iridium thermal ALD on the Ir(211) surface by alternating Ir(acac)(CO)<sub>2</sub> and H<sub>2</sub> pulses, doses: 10 Pa for 2 s then 100 Pa for 10 s, with 5 s purges, acac: acetylacetonate; a mean-field microkinetic model on rev-vdW-DF2 (worse than guessing on published processes) (remark: this model missed its lab check; every site acts as a step edge in the model; the precursor already loosens a ligand as it lands; the model has no sink for the precursor's carbon, so any that stays limits growth; no growth of Ir, with solid C favoured; that may be false, as this functional puts deposition too far uphill; not yet steady); net Ir growth per cycle (100 °C) 0.029 atoms/nm²